Computed values

Crystal; Symmetry; Case; Functional; Remark; Result
scheelite-type CaMoO4; I41/a; interstitial O; r2SCAN with HSE06 band edges; further charges may be stable; "unpaired electrons (charge +2) 0.00; unpaired electrons (charge +1) 1; unpaired electrons (charge 0) 0.00; unpaired electrons (charge -2) 0.00"
Cd3Te2Se; Cc; F atom occupying a Se lattice site; DD-RSH-CAM; -; "transition level above valence band (+1/-1) 1.68 eV; transition level below conduction band (+1/-1) 0.20 eV"